PBEsol gives a Mg-for-Li substitution in LiTbCu2P2 (lithium terbium copper phosphide) in C2/m, #12 (1 out of 4) an energy of substitution of 0.77 eV.

PET-MAD-S 1.6 (machine-learned potential) predicts that the (100) CdRb$_{2}$F$_{2}$Cl$_{2}$ surface in I4/mmm (slab thickness = 9.1 Å) has a surface formation energy of 0.33 J/m^2.

r²SCAN predicts that the point defect Cu$_{Al}$[0] (site 1 of 5) in Al$_{5}$CuTi in R3m (supercell of 28 atoms) has a N(E) within ~0.4 eV of E$_{F}$ of 0.520 states/eV per atom.

PBEsol predicts that Hf substituting for Ti (12-fold site) in Ti6MnP2 in P31m (1 in 18) has an energy of substitution of 0.46 eV.

LDA predicts that the (100) Ti$_{3}$ZrN$_{4}$ surface in I4/mmm (slab thickness = 10.8 Å) has a N(E) within ~0.2 eV of E$_{F}$ of 0.415 states/eV per atom.

HSE06 gives the point defect H$_{i}$[0] in GaSc$_{7}$N$_{8}$ in C2/m (32-atom supercell, elemental reference states) (remark: doubtful: it includes the strain energy of another functional's geometry) an E$_{form}$ of 1.04 eV.

r²SCAN gives Ti9GeTe17 in R3m a N(E) within ~0.4 eV of E$_{F}$ of 0.438 states/eV per atom.

PBEsol gives the (100) Zn$_{5}$SSe$_{2}$Te$_{2}$ surface in I$\bar{4}$m2 (slab thickness = 6.1 Å) a surface formation energy of 0.40 J/m^2.